Computed values

HSE06 run on RbBrF2 in P6_3/mmc, -1% isotropic strain within the (0001) plane finished: calculated E_g^dir = 4.574 eV, total energy per atom referenced to zero strain = 0.310 meV atom⁻¹, ⟨σ_∥⟩ (tension positive) = -0.183 GPa
sX-LDA run on YSc2InN4 in Cmmm finished: calculated E_g^dir = 1.576 eV
HISS run on Sr3VBiO8 in R3m finished: calculated E_g^dir = 4.553 eV
HSE06 run on Ti4Pt4In2BiSb in I-4, +3% uniaxial strain along [110] finished: calculated E_g^dir = 1.103 eV
r2SCAN+D4 run on Li2TlAsO4 in I-42m finished: calculated E_g^dir = 3.389 eV
r²SCAN run on RbCdYBr5Cl in P1, +1% axial strain in the [001] direction finished: calculated E_g^dir = 3.994 eV
LDA run on Zn2GeSiN4 in I-4, -1% isotropic strain within the (001) plane finished: calculated E_g^dir = 2.903 eV
r2SCAN50 run on AcGaF6 in R-3m finished: calculated E_g^dir = 12.75 eV